reconstructed OH-terminated amorphous Al2O3 surface with 7.2 HCl/nm² added, recoil ejection of HCl from the surface, kick along the outward normal to the group HCl as a whole, which has no covalent bonds to the surface and whose Cl is outermost, 1.11 nm² cell at 0 K, one trajectory after a recoil of 0.3336 eV by r²SCAN molecular dynamics (remark: may be off, as the trajectory didn't conserve energy well; a learned potential made the glass) => magnetic moment within the HCl's atomic spheres (at 40.3 fs) 0.00 μB, magnetic moment within the HCl's atomic spheres (at 83.8 fs) 0.00 μB, magnetic moment within the HCl's atomic spheres (at 134.8 fs) 0.00 μB, magnetic moment within the HCl's atomic spheres (at 191.8 fs) 0.00 μB, magnetic moment within the HCl's atomic spheres (at 254.8 fs) 0.00 μB